Calculated properties

Task: estimate the r2SCAN + Landauer transport result for P_Al at the Σ5(310)[001] STGB in NiAl (CsCl structure) (3.86 solute atoms/nm²) (remark: this method missed its lab check on pure metals' clean boundaries; the solute changed the boundary's structure; may not be converged).
Answer: additional specific resistance due to the solute 0.411 fΩ m², resistance–area product (RA) 0.986 fΩ m², average reflection probability R 49.6 % and specific Landauer conductance (per unit area) 0.5037 ×10¹⁵ S/m²

Q: What does PBEsol + Landauer transport give for H at the Σ3 (111)[1-10] symmetric tilt grain boundary (coherent twin) in fcc Cu (interstitial, 3.01 solute atoms per nm²) (remark: the same calculation in r2SCAN missed its lab check on pure metals' clean boundaries; the solute hardly binds there; the solute's site lies off the boundary plane; may not be converged)?
A: The additional specific resistance due to the solute is 0.0522 fΩ m², the resistance–area product (RA) is 0.0789 fΩ m², the average reflection probability R is 8.08 % and the specific Landauer conductance (per unit area) is 1.024 ×10¹⁵ S/m².

Task: estimate the PBEsol + Landauer transport result for the oxygen-containing 86° asymmetric GB with boundary planes (8 -9 1 5) and (4 -3 -1 -15) in hcp ruthenium (putative ground state, 3.86 solutes/nm²) (remark: the same calculation in r2SCAN missed its lab check on pure metals' clean boundaries; the solute changed the boundary's structure; a lower structure may exist).
Answer: additional specific resistance due to the solute 0.080 fΩ m², resistance–area product (RA) 0.895 fΩ m², mean electron reflectivity seen from the (8 -9 1 5) grain 56.6 %, mean electron reflectivity seen from the (4 -3 -1 -15) grain 62.2 % and specific Landauer conductance (per unit area) 0.6632 ×10¹⁵ S/m²

Task: estimate the PBEsol + Landauer transport result for substitutional Mn on Ru sites at the Σ3 (111)[1-10] STGB in CsCl-structured RuAl (6.49 solute atoms/nm²) (remark: the same calculation in r2SCAN missed its lab check on pure metals' clean boundaries; the functionals differ widely on the added resistance; what a magnetic solute adds depends strongly on the functional; may not be converged).
Answer: additional specific resistance due to the solute 0.35 fΩ m², resistance–area product (RA) 1.84 fΩ m², average reflection probability R 71.9 % and specific Landauer conductance (per unit area) 0.3897 ×10¹⁵ S/m²

Q: What does LAK + Landauer transport give for O at the Σ3 (111)[1-10] symmetric tilt grain boundary in bcc W (at interstitial sites, 5.75 atoms nm⁻² of solute) (remark: the same calculation in r2SCAN missed its lab check on pure metals' clean boundaries; the functionals differ widely on the added resistance; may not be converged)?
A: The additional specific resistance due to the solute is -0.25 fΩ m², the resistance–area product (RA) is 1.42 fΩ m², the average reflection probability R is 51.2 % and the specific Landauer conductance (per unit area) is 0.3601 ×10¹⁵ S/m².

Q: What does LAK + Landauer transport give for the bcc Mo Σ9 (114)[1-10] symmetrical tilt grain boundary containing F (at interstitial sites, 4.75 atoms nm⁻² of solute) (remark: the same calculation in r2SCAN missed its lab check on pure metals' clean boundaries)?
A: The additional specific resistance due to the solute is 0.404 fΩ m², the resistance–area product (RA) is 1.36 fΩ m², the average reflection probability R is 61.7 % and the specific Landauer conductance (per unit area) is 0.4537 ×10¹⁵ S/m².

Task: estimate the PBEsol + Landauer transport result for Al at the Σ9 (221)[1-10] symmetric tilt grain boundary in fcc Ir (substituting for Ir, 1.13 solute atoms per nm²) (remark: the same calculation in r2SCAN missed its lab check on pure metals' clean boundaries; may not be converged).
Answer: additional specific resistance due to the solute 0.081 fΩ m², resistance–area product (RA) 0.691 fΩ m², average reflection probability R 57.7 % and specific Landauer conductance (per unit area) 0.8351 ×10¹⁵ S/m²

Q: What does PBEsol + Landauer transport give for the MnP-type NiSi (011) twin boundary with Ni in place of Si (3.01 solute atoms/nm²) (remark: the same calculation in r2SCAN missed its lab check on pure metals' clean boundaries; the solute hardly binds there; the solute's site lies off the boundary plane; the solute changed the boundary's structure; may not be converged)?
A: The additional specific resistance due to the solute is 0.77 fΩ m², the resistance–area product (RA) is 2.55 fΩ m², the average reflection probability R is 59.2 % and the specific Landauer conductance (per unit area) is 0.2325 ×10¹⁵ S/m².

Task: estimate the LAK + Landauer transport result for F at the Σ11 (113)[1-10] STGB of Rh (fcc) (replacing Rh, 8.35 solute atoms per nm²) (remark: the same calculation in r2SCAN missed its lab check on pure metals' clean boundaries; the solute changed the boundary's structure).
Answer: additional specific resistance due to the solute 0.447 fΩ m², resistance–area product (RA) 0.633 fΩ m², average reflection probability R 60.2 % and specific Landauer conductance (per unit area) 0.9500 ×10¹⁵ S/m²

Q: What does LAK + Landauer transport give for Cl substituting for Co at the Σ9 (221)[1-10] symmetric tilt grain boundary in fluorite CoSi2 (0.79 solute atoms per nm²) (remark: the same calculation in r2SCAN missed its lab check on pure metals' clean boundaries; may not be converged)?
A: The additional specific resistance due to the solute is -0.16 fΩ m², the resistance–area product (RA) is 1.90 fΩ m², the average reflection probability R is 60.5 % and the specific Landauer conductance (per unit area) is 0.3186 ×10¹⁵ S/m².

Task: estimate the r2SCAN + Landauer transport result for interstitial H at the (211) twin boundary in θ-CuAl2 (2.71 solute atoms/nm²) (remark: this method missed its lab check on pure metals' clean boundaries; may include another fault beside the boundary; may not be converged).
Answer: additional specific resistance due to the solute 0.088 fΩ m², resistance–area product (RA) 1.00 fΩ m², average reflection probability R 48.8 % and specific Landauer conductance (per unit area) 0.4872 ×10¹⁵ S/m²

Q: What does r2SCAN + Landauer transport give for Cl at the asymmetric 60° grain boundary (-9 3 4)/(-5 -1 20) in C11b MoSi2 (putative ground state, 3.32 solutes/nm²) (remark: this method missed its lab check on pure metals' clean boundaries; the solute changed the boundary's structure; a lower structure may exist; sensitive to the cell, as the crystal has few channels)?
A: The additional specific resistance due to the solute is 10.0 fΩ m², the resistance–area product (RA) is 31.1 fΩ m², the mean electron reflectivity seen from the (-9 3 4) grain is 78.1 %, the mean electron reflectivity seen from the (-5 -1 20) grain is 81.4 % and the specific Landauer conductance (per unit area) is 0.02569 ×10¹⁵ S/m².